Formula & Space group & Case & Functional & Remark & Result \\
\hline
KAsS3 & Immm & - & mBEEF & doubtful: it includes the strain energy of another functional's geometry & formation energy from the elements -0.59 eV/atom \\
In3AlN2As2 & Cm & - & optB88-vdW & doubtful: it includes the strain energy of another functional's geometry & formation energy from the elements -0.17 eV/atom \\
BaMg5Hg2 & Immm & - & MACE-MPA-0 (machine-learned potential) & - & polycrystalline shear modulus in the Voigt-Reuss-Hill approximation 17.04 GPa; E_VRH 43.64 GPa; polycrystalline Poisson's ratio ν (Hill average) 0.280; longitudinal sound velocity v_l (polycrystalline) 3.309 km s⁻¹; isotropic aggregate V_S 1.828 km s⁻¹; elastic Debye temperature θ_D 202.5 K \\
CoFe4Ni3 & C2 & - & HSE & - & computed band gap E_g 0.00 eV \\
VPd3 & Fmmm & ε_biax = -1% in the (001) plane & GGA-PBEsol & - & length of lattice vector a 5.338 angstrom; unit-cell edge length b 5.345 angstrom; unit-cell parameter c 7.811 angstrom; density 11.03 g/cc; average distance from each atom to its closest neighbor 2.669 angstrom; shortest center-to-vertex distance in the V coordination polyhedron 2.669 angstrom \\
Ti4C3Bi & R-3m & - & r²SCAN & - & length of lattice vector a 3.179 angstrom; unit-cell parameter c 35.94 angstrom; density 6.915 g/cc; average distance from each atom to its closest neighbor 2.239 angstrom \\
Zr2NbCo2 & Immm & - & GGA-PBEsol & - & cell volume per atom 16.4 Å3/atom \\
Ta2Co6B & Fm-3m & spins ferromagnetic & DFT-LDA & doubtful & formation energy from the elements -0.43 eV/atom \\
MoCo2 & I41/amd & - & GGA-PBEsol & - & near-Fermi-level density of states (DOS, window half-width ≈ 0.4 eV) 1.216 states/eV per atom \\
BaLuTe2Br & P4/mmm & - & DFT-LDA & - & elastic Debye temperature θ_D 193.1 K \\
CaTiAs2O8 & C2/m & constrained to the CaTiP2O8 lattice & r²SCAN & - & computed smallest direct gap 2.612 eV \\
CuNi3S4 & P-43m & - & DFT-LDA & - & cell volume per atom 14.7 Å3/atom \\
Ru4Zn3Sn & I4/mmm & - & HSE & - & formation energy from the elements 0.04 eV/atom \\
Pb3CdSeTe3 & Cm & - & HSE & - & computed band gap E_g 1.00 eV \\
Nb6C5N & P-31m & ε_biax = -1.5% in the (0001) plane & rSCAN & - & near-Fermi-level density of states (DOS, window half-width ≈ 0.4 eV) 0.419 states/eV per atom \\
Cu8SnGe & P422 & +1% [110] uniaxial strain & PET-OMat-S (machine-learned potential) & - & cell volume per atom 14.5 Å3/atom \\
BaNiO3-type BaTiSe3 & - & - & LAK & doubtful & near-Fermi-level density of states (DOS, window half-width ≈ 0.2 eV) 0.196 states/eV per atom \\
SrCaRh2In8 & Pmm2 & - & GGA-PBEsol & - & computed band gap E_g 0.00 eV \\
InF & - & sheet & r²SCAN & - & VBM depth below vacuum 5.08 eV \\
RuO4 & C2/c & - & DFT-LDA & doubtful & directionally averaged hole effective mass (harmonic mean) 1.857 m0 \\
Ir3Pt2Al5 & P4/mmm & (001) biaxial strain, ε_∥ = +2%, ε_⊥ = 0 & vdW-DF-C09 & - & near-Fermi-level density of states (DOS, window half-width ≈ 0.2 eV) 0.265 states/eV per atom \\
CdZn3Se2Te2 & Pmm2 & - & r2SCANh & - & computed smallest direct gap 1.836 eV \\
CoPt3Ni12 & P4/mmm & - & r²SCAN & - & net magnetic moment μ 0.75 Bohr magnetons per atom \\
Hf4AuCuC2 & P-6m2 & - & MACE-MPA-0 (machine-learned potential) & - & lowest optical-branch frequency at the BZ center (negative for an imaginary mode) 26.98 1/cm \\